[detailed balance with unit sticking on r²SCAN+rVV10//rev-vdW-DF2] Al(CH3CH(CH2)CH3)2(acac) adsorbed on Al/Cu-terminated η2-CuAl(001) (axes b < c < a), acac: acetylacetonate (remark: the same calculation in rev-vdW-DF2 missed its lab check on binding energies): desorption rate constant at 200 °C, log10(k/s⁻¹) = -6.4, desorption rate constant at 300 °C, log10(k/s⁻¹) = -1.7, desorption rate constant at 400 °C, log10(k/s⁻¹) = 1.7
[HSE06 hybrid DFT] m-zirconia, (Nb_Zr + H_i) complex, lowest-energy configuration for each charge state (remark: the supercell may bias an open shell's anisotropy; not checked against measurements): ε(0/-1) − E_VBM at ΔV/V = -1.5% (hydrostatic) = 4.296 eV, ε(0/-1) − E_VBM at ΔV/V = +1.5% (hydrostatic) = 4.199 eV, (0/-1) charge transition level above the VBM at -2% biaxial strain in the (001) plane = 4.439 eV, (0/-1) charge transition level above the VBM at +2% biaxial strain in the (001) plane = 4.087 eV, Fermi level above EV at which the stable charge state changes between 0 and -1, at -1% strain under uniaxial stress along [100] = 4.299 eV, Fermi level above EV at which the stable charge state changes between 0 and -1, at +1% strain under uniaxial stress along [100] = 4.174 eV
[DLPNO-CCSD(T)/CBS//B3LYP-D4 plus ωB97M-V/SMD solvation] the aqueous cleavage of the Si-O bond of Si(OH)2F-OSi(OH)3 (a cluster model of SiO2) by HF, 2 further explicit waters, etchant at 1 mol/L, associative path (remark: this method missed its lab check; the change with temperature is unreliable): log₁₀(k_TST/s⁻¹) per bond (80 °C, [etchant] = 1 M) = 3.3
[HSE06 on r²SCAN+rVV10 geometries] As_Se-substituted γ-InSe (R3m) at an As fraction of 6.25% on the Se site, 1.1×10²¹ cm⁻³, bulk layered crystal, periodic neutral dopants, site beside 3 In (lower half of its layer, along z), undoped r2SCAN+rVV10 lattice, site symmetry 3m, no SOC (remark: this method missed its lab check; another form is close in energy, and other methods may prefer it): calculated band gap change of the undoped host at the same hole concentration in a jellium background = -0.054 eV, upward shift of the absorption onset energy (pristine host, same hole density, uniform neutralising background) = 0.900 eV, optical effective mass for the same hole doping modelled by a uniform neutralising background instead of dopants = 0.616 m0, bare plasma energy of the undoped host with the same number of holes in jellium = 1.54 eV
[r²SCAN+rVV10 with HSE06 band edges] AlGaSb2 (space group P-4m2), Ti_i, ordered phase of the alloy (remark: a lower state may be missing; spin-orbit coupling matters here, and is left out; less sure for a partly filled d or f shell; a charge may not be stable): double donor level (+2/+1) above Ev = 0.18 eV, double donor level (+2/+1) below Ec = 0.91 eV
[rev-vdW-DF2] OH/H-terminated GaAs(110) (one OH on each surface Ga, one H on each surface As), band of the antisymmetric Mo-O stretch of O bonded to Mo (one mode per cell) at the reacting site after the step O-H* + MoO2Cl2 → O-MoO2Cl* + HCl, computational cell 1.4 nm² in area (remark: the product may have lower forms): average length of the bonds undergoing the stretching vibration = 1.716 Å
[BEEF-vdW on rescaled rev-vdW-DF2 geometries] single I_Si substitution 4.5 Å below the Si-terminated (10-11) surface of hexagonal MoSi2 (remark: the same calculation in rev-vdW-DF2 missed its lab check on pure metals): reaction energy for substituting I for Si, consuming HI(g) and yielding ½ H2(g) and Si(s) = 4.71 eV
[ωB97M-V/C-PCM//B3LYP-D4] OH⁻-mediated Si–N bond scission in the SiCN model cluster Si(OH)3-N(CH3)SiH3 in water, 3 additional explicit water molecules, 1 M etchant, associative mechanism (remark: this method missed its lab check; the change with temperature is unreliable; ωB97M-V's Si-N barriers are far below those from measured etch rates): log₁₀(k_TST/s⁻¹) per bond (80 °C, [etchant] = 1 M) = 3.7
[LAK on r²SCAN geometries] amorphous indium gallium zinc oxide with an atomic ratio of In:Ga:Zn = 5:1:3, O atom (bonded to 1 In and 2 Ga at 1.86 to 2.17 Å), undefected host, quenched structure no. 6 (remark: such values missed their lab check; a learned potential made the glass): ¹⁷O quadrupole coupling constant (C_Q) = 5.90 MHz
[PBEsol ΔSCF on r²SCAN+rVV10 geometries] bare Si(100), with buckled dimers (p(2×2)), N atom (bonded to H, C and Si, and to Si of the surface) of intact adsorbed SiH2(NHtBu)2, coverage 0.42 per nm² (remark: not checked against measurements; at best metastable, as a reacted form is lower): core-level N 1s binding-energy shift (relative to N bonded to H, C and Si in gaseous SiH2(NHtBu)2) = 1.01 eV
[r²SCAN+rVV10] bare wurtzite ZnO(10-10), reaction ZrCl4 → ZrCl3* + Cl* (dissociative adsorption), simulation box cross-sectional area: 1.34 nm2 (remark: charges from the smooth valence density): AIM charge of the reacting Zn atom in the transition structure = 1.23 e, AIM charge of the reacting O atom in the transition structure = -1.25 e, AIM charge of the reacting Zr atom in the transition structure = 2.46 e, AIM charge of the reacting Cl atom in the transition structure = -0.63 e
[LAK ΔSCF on r²SCAN geometries] amorphous InGaZnO4, In atom (with a share of the trapped electrons; neighbours O at 2.10, 2.17, 2.21 and 2.33 Å; H at 1.93 Å; nearest metal In at 2.98 Å; 1.68 Å from the defect) at an O vacancy holding one H (charge -1; as H on metal; the missing O was bonded to 3 In; nearest metals In at 1.7 Å, In at 1.8 Å, In at 2.2 Å, Zn at 3.1 Å and In at 3.2 Å) (remark: not checked against measurements; a learned potential made the glass; it may ionize in a larger cell; metals trap two of the electrons, and in HSE06 such forms are almost never as stable as charge +1; without the cell's charged background, about 0.2 eV higher per unit of positive charge): In 3d XPS binding energy shift vs. the mean over In atoms in the defect-free film = -0.75 eV